DFT results

Crystal & Space group & Case & Theory & Electronic DOS in a window of about ±0.2 eV centered on the Fermi energy [states/eV per atom] \\
\hline
Ti3Cu4Si2 & P-62m & (10-10) surface, 15.7 Å film & AM05 & 0.571 \\